Calculated properties

Within LDA, CdZn5O6 (Cm) (+1.2% biaxial strain in the (100) plane) is found to have a calculated lowest direct bandgap of 0.330 eV.